[r2SCAN] TaSi2 in P6222, O trapped at a vacancy of Ta, O next to 3 Si (remark: not checked against measurements): binding energy of interstitial O to the vacancy (positive if they attract, without zero-point energy) = 1.79 eV, binding energy of interstitial O to the vacancy (positive if they attract, with zero-point energy) = 1.79 eV
[rev-vdW-DF2] bare RuAl(110) surface, ordered monolayer of the thiol C6H5F9S (R-SH → RS* + ½ H2, R = 1H,1H,2H,2H-perfluorohexyl), 3.19 molecules per nm², 2 per cell (remark: this kind of calculation missed its lab check; r2SCAN+rVV10's magnetism here may be an artefact; such tilts were far too large): mean tilt of the tails from the surface normal = 44 degrees
[r²SCAN+rVV10] amorphous MgAl2O4, reaction Al-O + HF → Al-F + H-O of one molecule with one Al-O bond, at one 1.84 Å bond picked for a low transition state, with the attacked Al bonded to 5 O, and the leaving O to 2 Al and 1 Mg at angles of 94° and 141° to the bond, with the molecule beside it, before it reacts (remark: a learned potential made the glass): distance from the attacked Al to the leaving O = 1.84 Å, distance from the attacked Al to the molecule's F = 3.12 Å, distance from the molecule's F to the transferred H = 0.97 Å, distance from the leaving O to the transferred H = 3.18 Å
[rev-vdW-DF2] bilayer of α-In2Se3-type In2S3 (fourfold side down) on α-In2Se3-type In2S3 (fourfold side up) midway between AcBbA BcCaB and AcBbA CaAbC stacking, under a vertical pressure of 2 GPa, sites lettered from the bottom, anions in capitals (remark: not checked against measurements; a layer's own planes slip at some shifts, so it may keep its form only by symmetry): energy (enthalpy) relative to AcBbA BcCaB stacking = 41.99 meV per unit cell, interlayer spacing between the facing atomic planes = 2.806 Å
[HSE06 ΔSCF on r²SCAN geometries] amorphous mixed oxide of indium, gallium and zinc in the atomic proportions 4:2:3, O atom (of a hydroxyl; neighbours Zn at 1.99 Å (which has 4 O), In at 2.24 Å (4 O), In at 2.44 Å (6 O); H at 0.973 Å; 0.97 Å from the defect) at interstitial H (charge -1; as a hydroxyl; nearest metals Zn at 2.4 Å, In at 2.7 Å, In at 2.8 Å, In at 2.8 Å and Ga at 3.4 Å) (remark: a learned potential made the glass; it may ionize in a larger cell; metals trap two of the electrons, and in HSE06 such forms are almost never as stable as charge +1; includes a lasting rearrangement of the glass; without the cell's charged background, about 0.2 eV higher per unit of positive charge): core-level O 1s binding-energy shift (relative to its element's mean in the defect-free film) = 2.09 eV
[r²SCAN molecular dynamics] BN, B primary knock-on atom (PKA), hexagonal BN structure, bonded to 3 N, 192-atom cell at 0 K, at r2SCAN+rVV10's lattice, kicked about 3° off [11-20], 33° from pointing at a bonded neighbour, on a line that passes 0.1 Å from the B atom 2.5 Å ahead: greatest kinetic energy of any other atom (after a recoil of 11.9 eV) = 2.6 eV, greatest kinetic energy of any other atom (after a recoil of 14.3 eV) = 3.1 eV, greatest kinetic energy of any other atom (after a recoil of 17.2 eV) = 3.5 eV, greatest kinetic energy of any other atom (after a recoil of 20.6 eV) = 4.1 eV, greatest kinetic energy of any other atom (after a recoil of 24.8 eV) = 4.6 eV, greatest kinetic energy of any other atom (after a recoil of 29.7 eV) = 5.3 eV
[rev-vdW-DF2 with HSE06 band edges] CdTe, P at the Te position (PTe), with the pure elements as reservoirs (remark: not checked against measurements): formation energy with Fermi level in mid gap = 1.06 eV, most stable charge with Fermi level in mid gap = -1 e
[HSE06 on r²SCAN geometries] a-InGaZnO4 (low density, 5.53 g/cc), Ga atom (bonded to 4 O; 2.91 Å from the defect) at an O vacancy with one H 2.7 Å away (charge -1; as H on metal; the missing O was bonded to 1 Ga and 2 Zn; the metals nearest to the vacant site are Ga at 1.4 Å, Zn at 1.8 Å, Ga at 2.9 Å, Zn at 3.4 Å and Ga at 3.7 Å) (remark: such values missed their lab check; a learned potential made the glass; metals trap two of the electrons, and in HSE06 such forms are almost never as stable as charge +1): quadrupole coupling C_Q of ⁷¹Ga = -9.4 MHz
[LAK + Landauer transport] Sn at the (11-23)[1-100] symmetric tilt grain boundary in hcp Ru, substituting for Ru, 1.21 solute atoms per nm² (remark: the same calculation in r2SCAN missed its lab check on pure metals' clean boundaries; may not be converged): specific resistance added to the clean boundary's = 0 fΩ m², specific resistance = 0.656 fΩ m², mean electron reflection probability = 53.5 %, Landauer conductance per area = 0.8143 ×10¹⁵ S/m²
[RPBE on r²SCAN geometries] substitutional Ni on the W site in amorphous Ni55W45, mean over sites (remark: not checked against measurements; a learned potential made the glass; only 1 site gave a value): substitution energy (against bulk Ni and bulk W) = 0.26 eV
[HSE06-D3(BJ)//r²SCAN+rVV10 with a ωB97M-V cluster correction] Ge(111), with one H on each top Ge atom, etch step (*Ge)GeH(OH)2 → *GeH + Ge(OH)2(g) (Ge(OH)2 leaving), 1.25 nm² cell (remark: not checked against measurements): reaction energy (to the adsorbed products, before desorption) = 0.56 eV
[harmonic transition-state theory on r²SCAN+rVV10//rev-vdW-DF2] bond-breaking step SiH4* → SiH3* + H* on iodine-precovered molybdenum (321), 6.3 I nm⁻², 1.11 nm² cell (remark: the same calculation in rev-vdW-DF2 missed its lab check on clean surfaces' barriers): log10 of the backward rate constant in s⁻¹ (300 °C, per site at unit coverages) = 2.2, log10 of the reaction probability per collision from the gas (300 °C, if the layer doesn't block it) = 0.0